trigonal CuCrTeO₆ (P312) by r2SCAN+U => net magnetization 0.1 μB per atom